DFT results

Q: What does B3LYP-D4/C-PCM give for the intermediate in the aqueous cleavage of the Si-H bond of SiH2(SiH3)-H (a cluster model of silicon) by HF2⁻ with NH4⁺ (3 further explicit waters, etchant at 1 mol/L, its parts already together, associative path; at this point: adduct)?
A: The internuclear distance of the scissile Si–H bond to the leaving group is 1.489 Å, the new-bond length d(Si–F) is 1.946 Å and the angle between the newly bound group and the leaving group at the reaction center is 86 degrees.

Q: What does ωB97X-D3(BJ) give for the transition state for the gas-phase protolysis reaction SiH<sub>2</sub>Cl<sub>2</sub> + CH<sub>3</sub>C(O)OH → SiHCl<sub>2</sub>OC(CH<sub>3</sub>)(O) + H<sub>2</sub> (on the singlet surface)?
A: The interatomic distance R(Si-H) of the cleaving bond is 1.65 Å, the Mayer bond order (MBO) of the Si–H bond being broken is 0.53, the interatomic distance R(H-O) of the cleaving bond is 1.20 Å, the Mayer bond order (MBO) of the H–O bond being broken is 0.46, the d(Si–O) of the forming bond is 1.78 Å and the Mayer bond order of the forming Si-O bond is 0.85.

Task: estimate the B3LYP-D4/C-PCM result for the second transition state in the aqueous cleavage of the Si-H bond of SiF3-H by NH2O⁻ (3 further explicit waters, etchant at 1 mol/L, associative path; at this point: Si-O forms).
Answer: internuclear distance of the scissile Si–H bond to the leaving group 1.490 Å, magnitude of the imaginary wavenumber 57 1/cm, incipient Si–O bond length 2.964 Å and entering group–reaction centre–leaving group angle 77 degrees